* m-HfO2, defect pair of a Ca dopant on a Hf site and an O-site vacancy, O site with 3 Hf ligands, mean bond length 2.08 Å, net spin moment 1 μB when the charge is +1 and 0 μB when it is 0: HISS (remark: one charge is never the lowest (negative U); from an extrapolated curve; such values missed their lab check) reorganization energy in charge state +1, from the optimized geometry of charge state 0 1.44 eV, dimensionless Huang–Rhys coupling constant S for the defect relaxing in charge state +1 from its charge 0 geometry 42